Computed values

amorphous mixed oxide of indium, gallium and zinc in the atomic proportions 10:1:1, Ga atom (bonded to 4 O at 1.84 to 1.91 Å), non-defective cell, melt-quench realization 7 by r2SCAN (remark: such values missed their lab check; a learned potential made the glass; the sign means little, as η is near 1) => ⁷¹Ga C_Q -12.8 MHz, EFG tensor asymmetry 0.93
surface reaction cyclo[CH2CH2CH2CH2CH2CH](ads) → cyclo[CH2CH2CH2CH2CHCH](ads) + H(ads) on Rh(100) by harmonic transition-state theory on rev-vdW-DF2 (remark: this method missed its lab check on barriers) => log10 of the forward rate constant in s⁻¹ at 200 °C 10.7, log10 of the forward rate constant in s⁻¹ at 300 °C 11.0, log10 of the forward rate constant in s⁻¹ at 400 °C 11.3, log10 of the reverse rate constant in s⁻¹ at 300 °C, per site at unit coverages 6.5
silicon carbide (SiC) (No. 216), [221] tensile deformation with full transverse and shear relaxation by RPBE => σ_true (tension, ε = 15%) 44.0 GPa, σ_true (tension, ε = 16.2%) 44.3 GPa, σ_true (tension, ε = 17.5%) 44.0 GPa, σ_true (tension, ε = 20%) 40.1 GPa
α-Ga2O3 (R-3c), Ca on Ga's site, with the pure elements as reservoirs by r²SCAN with HSE06 band edges (remark: not checked against measurements) => formation energy for EF in the middle of the band gap -0.24 eV, favored charge state for the Fermi level at the gap center -1 e
gaseous RuH(CO)3, name: tricarbonylhydridoruthenium by binary-encounter-Bethe (BEB) theory on Hartree-Fock orbitals with an ωB97M-V threshold (remark: not checked against measurements) => electron-impact TICS at 10 eV 0.0621 Å²
hydroxylated wurtzite ZnO(10-10) with 3.0 singly coordinated (terminal) OH, 3.0 bridging OH and 3.0 H2O per nm², reaction O-H* + SiH3(NiPr2) → O-SiH3* + HNiPr2 (first ligand exchange), 1.34 nm² slab cell by rev-vdW-DF2//r²SCAN+rVV10 (remark: r2SCAN+rVV10 missed its lab check on barriers; a higher saddle may lie on the way; a lower path may exist; the path ends above the lowest product, and the step's own rise may be far lower; the saddle covers only a later part of the step; the saddle may be that of another motion) => maximum uphill energy along the full pathway through desorption, from any state to any later one 0.77 eV
Ru(0001), with a quarter layer of O in hcp hollows (2×2), band of the antisymmetric Ti-N stretch of N bonded to two C and Ti (mixed with the rock of CH3 bonded to N; one mode per cell) at the reacting site after the step Ti(NMe2)4 → Ti(NMe2)3* + NMe2*, 1.0 nm² cell by PBEsol (remark: such values missed their lab check in r2SCAN+rVV10; the product may have lower forms) => harmonic vibrational wavenumber ν̃ 546 1/cm
elementary step CH3CH2OH* → CH2CH2OH* + H* on the Ir(111) surface precovered by 2.5 Me-amd nm⁻², 1.61 nm² cell, Me-amd: N,N'-dimethylacetamidinate by rev-vdW-DF2 (remark: this method missed its lab check on clean surfaces' barriers; any barrier to entering the layer is left out) => apparent activation barrier, referenced to the gas-phase reactant 0.24 eV
F-terminated m-HfO2(-111) (18.3 F nm⁻²), Si atom (bonded to H and 3 N) of intact adsorbed SiH(NMe2)3, at a coverage of 0.76/nm² by PBEsol ΔSCF on r²SCAN+rVV10 geometries (remark: its lab check passed, but had no case like this; the surface is metastable, as it has a lower form; a bond of the surface opens) => binding energy Eb of the silicon 2p3/2 level with respect to the vacuum level of the surface without adsorbates (calibrated to one measured line) 108.98 eV
Al(C2H5)3 adsorbed on Al-terminated RuAl(100) precovered with 1.9 chd per nm², 1.61 nm² cell, chd: 1,3-cyclohexadiene by r²SCAN+rVV10//rev-vdW-DF2 (remark: the same calculation in rev-vdW-DF2 missed its lab check on clean surfaces) => energy of adsorption (negative = exothermic) -1.94 eV
diamond (Fd-3m) with Ge on 0.781% of the C sites (1.4×10²¹ cm⁻³), periodic array of neutral dopants, at the undoped r2SCAN lattice, no spin-orbit coupling by r2SCAN (remark: the same calculation in HSE06 missed its lab check) => theoretical bandgap shift upon doping, measured between the host-like band edges -0.133 eV
bixbyite indium(III) oxide (No. 206), Y_In, C2 site of the In sublattice, net charge +2, 1x10^20 defects per cm^3, ignoring scattering by free electrons and holes by PBEsol (partly with r²SCAN force constants) + T-matrix and Boltzmann transport (remark: the same calculation in r2SCAN missed its lab check on dopants that give free carriers) => κ_lat at 300 K with the defects modeled as pure mass disorder 12.7 W/m·K
α-cristobalite SiO2(101) with 4.9 single silanols per nm², reaction O-AlH2(NEtMe2)* + O3 → O-AlH(NEtMe2)(OOOH)* (oxidant's insertion; following O-H* + AlH3(NEtMe2) → O-AlH2(NEtMe2)* + H2; the grafted Al is bonded to one O of the surface), 1.63 nm² cell by r²SCAN+rVV10 => new Al-O bond length in the product 1.78 angstrom, new H-O bond length in the product 0.98 angstrom
amorphous In-Ga-Zn oxide (In:Ga:Zn = 3:2:1), O atom (bonded to 4 In; 3.77 Å from the defect) at interstitial H (charge -1; as H on metal; nearest metals In at 1.8 Å, In at 2.2 Å, Ga at 3.0 Å, Zn at 3.6 Å and In at 3.7 Å) by HSE06 on r²SCAN geometries (remark: such values missed their lab check; a learned potential made the glass; usually not the lowest form at this charge; includes a lasting rearrangement of the glass) => C_Q (e²qQ/h) of ¹⁷O -2.10 MHz
low-density non-crystalline InGaZnO4 (mass density 5.53 g/cm³), In atom (neighbours O at 2.08, 2.09, 2.11, 2.12 and 2.30 Å; nearest metal Zn at 3.08 Å; 4.62 Å from the defect) at an O vacancy holding one H (charge 0; as H on metal; the missing O was bonded to 1 In, 1 Ga and 1 Zn; nearest metals Ga at 1.7 Å, Zn at 2.2 Å, In at 2.3 Å, Ga at 2.8 Å and Ga at 3.3 Å) by r2SCAN (remark: a learned potential made the glass; it may ionize in a larger cell; this form is never the stable one in HSE06) => s-orbital spin population in the atom's PAW sphere 0.006 electrons, p contribution to the atom's net spin in its projector augmented-wave (PAW) sphere 0.000 electrons, d-orbital spin population in the atom's PAW sphere 0.000 electrons
[La(H3SiO4)2(H2O)6]⁺(aq), square antiprismatic, singlet, ligand bound by 2 O, protonated at O ×6; ligand, in any protonation state: silicate by ωB97M-V/SMD//B3LYP-D4 with no outer waters => net atomic charge of lanthanum from intrinsic atomic orbitals 1.67 e, mean intrinsic atomic orbital (IAO) charge per H3SiO4 ligand -0.68 e, mean net charge per inner-sphere water molecule in the intrinsic atomic orbital basis 0.11 e, q_IAO(most positive H) 0.425 e
initially bare Si(111), with adatoms and rest atoms (2×2), after adsorbing 11.7 I per nm², reaction HI(g) → I(surface) + 1/2 H2(g), 1.53 nm² cell by rev-vdW-DF2//r²SCAN+rVV10 (remark: r2SCAN+rVV10 missed its lab check on metals; a rebuilt layer, which a real surface needn't reach) => average reaction energy from zero to this coverage -1.07 eV
oxidative addition reaction Ru(CO)4 + PH3 → RuH(PH2)(CO)4 in the gas phase by r²SCAN-D4//ωB97X-D3(BJ) (remark: the same calculation in ωB97M-V missed its lab check on transition metals' reaction enthalpies) => enthalpy of reaction at 298 K -114.3 kJ/mol
SiGe (F-43m) with Zn on 3.12% of the Ge sites (7.3×10²⁰ cm⁻³), ordered alloy, periodic array of neutral dopants, at the undoped r2SCAN lattice, no spin-orbit coupling by LAK on r²SCAN geometries (remark: not checked against measurements; the band is ill-defined at some k-points; the Fermi level is uncertain) => VBM position above EF 0.391 eV, distance of the Fermi level below the bottom of the conduction band 1.323 eV
unfunctionalized NiAl(110), ordered monolayer of the sulfonic acid C18H38O3S (R-SO3H → RSO3* + ½ H2, R = octadecyl) by rev-vdW-DF2 (remark: this kind of calculation missed its lab check) => more stable of the coverages 3.46 and 4.33 by energy per molecule 4.33 molecules/nm²
ordered Mg0.5Zn0.5O (No. 26), Li_Mg, alloy with an ordered atomic arrangement by r2SCAN => nearest-neighbour Li–O distance, charge state 0 1.89 angstrom, Li displacement from the ideal lattice site, charge state 0 0.22 angstrom
ordered Hf0.5Zr0.5O2 (No. 65), Rh_Zr, under the most favourable growth conditions for the dopant, Δμ_Rh = -0.32 eV and Δμ_Zr = -8.68 eV relative to the elemental phases by r²SCAN with HSE06 band edges (remark: the host itself is unstable; the chemical potentials are unsure; not checked against measurements) => formation energy at the VBM for charge state +2 -0.89 eV, formation energy at the VBM for charge state +1 -0.22 eV, formation energy at the VBM for charge state 0 1.02 eV, formation energy at the VBM for charge state -1 2.92 eV, formation energy at the VBM for charge state -2 6.89 eV, formation energy at the VBM for charge state -3 11.21 eV
amorphous mixed oxide of indium, gallium and zinc in the atomic proportions 2:1:2, Ga atom (bonded to 4 O at 1.84 to 1.89 Å), non-defective cell, melt-quench realization 5 by HSE06 on r²SCAN geometries (remark: such values missed their lab check; a learned potential made the glass) => ⁷¹Ga C_Q 27.9 MHz
supported Mn_5 cluster on bare TiC(100), most stable structure located, not reacted with the substrate by r²SCAN+rVV10 (remark: this method missed its lab check) => average adatom–adatom binding energy per atom of the cluster, isolated-adatom reference (positive = attractive) 0.91 eV, binding energy of one atom to the rest of the adsorbed cluster, relative to an isolated adatom (positive if bound) 1.34 eV, average binding energy per atom of the supported cluster, free-atom reference (positive = bound) 2.88 eV, binding energy relative to separate adsorbed clusters of 3 and 2 atoms (positive if bound) 1.53 eV
Sn on Si's site near the interface of Si4O5N2 on Si(001), 1.2 Å into the amorphous Si4O5N2 from interface 2, at a site bonded to 1 N + 3 O by HISS (remark: one site in one model; includes a wider rearrangement of the stack; the same calculation in HSE06 missed its lab check) => effective correlation energy U for defect charge q = -1 -2.36 eV
zinc blende gallium(III) arsenide, N_As-Sn_Ga complex, charge 0, C3v symmetry, local vibrational mode: the highest of 2, 2-fold degenerate by r2SCAN => change in harmonic vibrational frequency on ¹⁵N labelling of the ¹⁴N atom of the defect -14.8 1/cm
a bilayer of GaSe-type In2SSe (S-In-In-Se from the bottom) on GaSe-type In2SSe (Se-In-In-S from the bottom) sliding from AbbA BccB to AbbA CaaC stacking, sites lettered from the bottom, anions in capitals by HSE06-D3(BJ) on r²SCAN+rVV10 geometries (remark: not checked against measurements) => change in the electrostatic potential discontinuity, top-side minus bottom-side vacuum -74.1 mV, switchable 2D polarisation (half the magnitude of the change in vertical dipole per unit area) 0.328 pC/m
amorphous mixed oxide of indium, gallium and zinc in the atomic proportions 2:1:3, O atom (neighbours Zn at 1.86 Å (which has 3 O), Zn at 1.97 Å (4 O), Zn at 2.05 Å (3 O), Zn at 2.07 Å (4 O); 2.51 Å from the defect) at an O vacancy holding two H (charge 0; as two H on metals; the missing O was bonded to 2 In and 2 Zn; nearest metals In at 2.2 Å, In at 2.2 Å, Zn at 2.4 Å, Zn at 3.1 Å and Zn at 3.1 Å) by HSE06 ΔSCF on r²SCAN geometries (remark: not checked against measurements; a learned potential made the glass) => O 1s core-level shift (CLS) from the mean O binding energy in the pristine film -0.27 eV
O diffusion along the coincidence interface of Ru(0001) with Ta-terminated WC-type TaN(0001), 16:13 coincidence cell, rotation angle 13.9°, TaN strained by 2.2% and 2.2% by r2SCAN (remark: this method missed its lab check; an idealized interface) => activation energy Q for diffusion parallel to [2-1-10], incl. any defect formation 2.16 eV, activation energy Q for diffusion parallel to [01-10], incl. any defect formation 2.16 eV, minimum activation energy over directions, referenced to bulk diffusion 1.03 eV, segregation-corrected activation energy difference, Qgb + E_seg − Q_bulk (easiest direction) -2.87 eV
rhombohedral LAO (No. 167), V_Al-H_i complex, C1-symmetric defect with net charge -2 by PBEsol at r²SCAN's lattice (remark: the structure changed as it relaxed) => H–O bond length at the defect 0.997 angstrom, d(H···O) from the defect H to the closest acceptor it faces 2.078 angstrom
freestanding (001)-oriented monoclinic Hf0.5Zr0.5O2 (P21/c) thin film with a thickness of 6 cation layers, Hf and Zr in alternate planes, 2×1 cell, bare, doped with 1 Ta for Hf and 1 N for O per 53 Å² cell, dopants in the outermost cation layer at the face with the lower vacuum level before doping by one-shot HSE06 on r²SCAN+rVV10 orbitals and geometries (remark: not checked against measurements) => ΔE_sol for host + monoclinic TaON → doped host + monoclinic HfO2 -0.122 eV per Ta
gaseous ReO2(NH2), name: amidodioxorhenium by G0W0@ωB97X-D3(BJ)//ωB97X-D3(BJ) (remark: not checked against measurements) => IE of occupied level 7, numbered from the top with degenerate levels merged 14.6 eV, IE of occupied level 8, numbered from the top with degenerate levels merged 16.7 eV, IE of occupied level 9, numbered from the top with degenerate levels merged 18.6 eV, IE of occupied level 10, numbered from the top with degenerate levels merged 28.1 eV, IE of occupied level 11, numbered from the top with degenerate levels merged 28.4 eV, IE of occupied level 12, numbered from the top with degenerate levels merged 29.3 eV